Simulation summary

| Crystal | Space group | System | Theory | Remark | Result |
|---|---|---|---|---|---|
| ferroelectric orthorhombic HfO2 | - | Hf-site Lu (Lu_Hf), charge +1, spin 1, about C1 symmetry, nucleus: O with 2 Hf at 2.12 to 2.16 Å, 1 Lu at 2.35 Å and 1 O at 2.36 Å, with the most spin | HSE06 | a lower, rearranged state exists; the electron may be partly the host's own | isotropic ¹⁷O HFCC -25.4 MHz; ¹⁷O dipolar hyperfine coupling T (A∥ = a_iso + 2T) -49.8 MHz; electric quadrupole interaction constant eQV_zz/h of O-17 -10.8 MHz; asymmetry parameter of the electric-field-gradient (EFG) tensor 0.10; Voronoi atomic spin population ρ 0.640 electrons; s contribution to the site's PAW-sphere spin magnetisation 0.011 electrons |
| alpha-Al2O3 | R-3c, rhombohedral | F–Ge defect pair (F_O–Ge_Al), charge -1, spin 1/2, about C1 symmetry, nucleus: O with 3 Al at 1.79 to 1.88 Å, 2.65 Å from the atom with the most spin | PBEsol on HSE06 geometries | this charge is never the stable one | isotropic ¹⁷O HFCC -34.2 MHz; ¹⁷O dipolar hyperfine coupling T (A∥ = a_iso + 2T) -4.79 MHz; electric quadrupole interaction constant eQV_zz/h of O-17 2.77 MHz; Voronoi atomic spin population ρ 0.044 electrons |
| ZrSiO4 | I41/amd | Y on Zr's site next to interstitial H, charge -1, spin 1/2, about C1 symmetry, nucleus: O with 1 Si at 1.61 Å and 2 Zr at 2.16 to 2.20 Å, 2.16 Å from the atom with the most spin | r2SCAN on HSE06 geometries | this charge is never the stable one; in a test radical the isotropic part was over 25% off the all-electron value | isotropic ¹⁷O HFCC 1.55 MHz; ¹⁷O dipolar hyperfine coupling T (A∥ = a_iso + 2T) -1.43 MHz |
| zircon-type HfSiO4 | - | La–vacancy defect pair (La_Hf–Vac_O), charge 0, spin 1/2, about Cs symmetry, nucleus: O with 1 Si at 1.61 Å, 1 Hf at 2.16 Å and 1 La at 2.31 Å, 5.65 Å from the atom with the most spin | HSE06 | this charge is never the stable one | isotropic ¹⁷O HFCC -6.51 MHz; ¹⁷O dipolar hyperfine coupling T (A∥ = a_iso + 2T) -0.79 MHz; electric quadrupole interaction constant eQV_zz/h of O-17 -2.86 MHz; asymmetry parameter of the electric-field-gradient (EFG) tensor 0.48; Voronoi atomic spin population ρ 0.005 electrons; s contribution to the site's PAW-sphere spin magnetisation 0.001 electrons |